Within r2SCAN+rVV10 with HSE06 band edges, the interface between Bi (0001) and YTaO₄ (1̄11) (M′-fergusonite type) is found to have a Schottky barrier height for electrons of 1.76 eV.

Within r2SCAN+rVV10 with HSE06 band edges, the Bi (011̄2)–ML PbI₂ interface (remark: this method failed a lab check: a barrier's change between two contacts, against spectra) is found to have a Schottky barrier height for holes of 2.659 eV.

the monoclinic HfO₂ (101̄)/AgBr (110) heterointerface was studied in r2SCAN+rVV10 with HSE06 band edges, where its valence band offset Ev(HfO₂) − Ev(AgBr) equals -1.55 eV and its conduction band offset Ec(HfO₂) − Ec(AgBr) equals 2.17 eV.

Co(0001) on Ga-ended Ti2GaC(0001) (211 MAX structure) was studied in r2SCAN+rVV10, where its interfacial distance equals 2.03 Å.